| compound | theory | remark | result |
|---|---|---|---|
| hexagonal Co(10-10) on MnTe(10-12) | r2SCAN+rVV10 | - | minimum distance across the interface d_min 2.45 angstrom; interfacial dipole 0.58 eV |
| F-43m ZnSe(110) on P-4m2 InGaP2(100) [zincblende (110)], fit 3 | HSE06 | this method missed its lab check | Ev(ZnSe) - Ev(InGaP2) -0.64 eV; Ec(ZnSe) - Ec(InGaP2) -0.09 eV |
| film of Ta2AlC on c-BN(001) | r2SCAN | - | specific interface energy γi 3.54 J/m^2 |
| VZn3 on Si(110) | r2SCAN | - | specific interface energy γi 0.84 J/m^2 |
| P42/nmc HfO2(001) on Pca21 ZrO2(100) | r2SCAN+rVV10 with HSE06 band edges | - | Ev(HfO2) - Ev(ZrO2) -0.10 eV; Ec(HfO2) - Ec(ZrO2) 0.71 eV |
| Ag2SO4(011)/ThO2(110) interface | r2SCAN+rVV10 with HSE06 band edges | - | Ev(Ag2SO4) - Ev(ThO2) 0.88 eV; Ec(Ag2SO4) - Ec(ThO2) -1.98 eV |
| Al(110) on top of Gd2O3(110) | r2SCAN+rVV10 with HSE06 band edges | this method failed a lab check: a barrier's change between two metals on one substrate; 4f levels left out | Ec − EF at the interface 0.69 eV; EF − Ev at the interface 4.70 eV |
| La3Si on amorphous HfO2 | r2SCAN | a learned potential made the glass | electrode work function (WF) after interface cleavage 2.689 eV |
| Sc5Si3 on ZnO(0001) | r2SCAN with HSE06 band edges | this method failed its lab check | Ec − EF at the interface -0.14 eV; EF − Ev at the interface 2.64 eV |
| FeAl6(100) on LaMg3(110) | r2SCAN+rVV10 | - | work of interfacial separation 2.11 J/m^2; minimum distance across the interface d_min 2.70 angstrom; work function difference (FeAl6 minus LaMg3) 0.36 eV |
| Au(100) on NaN3(01-12) | r2SCAN+rVV10 | - | minimum distance across the interface d_min 2.56 angstrom; interfacial dipole 0.99 eV |
| rhombohedral BaTiO3(11-20)/SiSe2(010) interface | r2SCAN+rVV10 with HSE06 band edges | - | Ev(BaTiO3) - Ev(SiSe2) -0.69 eV; Ec(BaTiO3) - Ec(SiSe2) 0.32 eV |